{"compound": "4H-SiC", "space_group": "P63mc", "system": "S on C's site next to a vacancy of C, 4H polytype, charge +1, spin 1/2, on the hexagonal site of C and the quasi-cubic site of C, about Cs symmetry, nucleus: C with 4 Si at 1.87 to 2.01 Å, 3.46 Å from the atom with the most spin, mean of 2 alike", "method": "r²SCAN on HSE06 geometries", "Voronoi atomic spin population ρ [electrons]": 0.049}
{"compound": "monoclinic hafnia", "space_group": "P21/c", "system": "(Zr_Hf–Cu_i) defect complex, charge +2, spin 1/2, about C1 symmetry, nucleus: Hf with 7 O at 2.04 to 2.23 Å and 1 Cu at 2.55 Å, 2.55 Å from the atom with the most spin, the lower in isotropic coupling's size of 2 such", "method": "PBEsol on HSE06 geometries", "Voronoi atomic spin population ρ [electrons]": -0.005}